- underdense amorphous InGaZnO4 of density 5.24 g/cm³, In atom (with a share of the trapped electrons; neighbours O at 2.11, 2.12, 2.15 and 2.42 Å; nearest metal Zn at 2.73 Å; 1.71 Å from the defect) at an O vacancy (charge 0; the missing O was bonded to 2 In and 2 Zn; nearest metals In at 1.7 Å, Zn at 1.9 Å, In at 2.1 Å, Zn at 2.1 Å and Ga at 3.4 Å): DFT (r2SCAN) (remark: not checked against measurements; a learned potential made the glass; with the core hole its sign may differ) initial-state In 1s binding-energy shift (relative to its element's mean in the defect-free film) -0.16 eV, initial-state In 1s binding-energy shift (relative to the same atom without the defect) 0.20 eV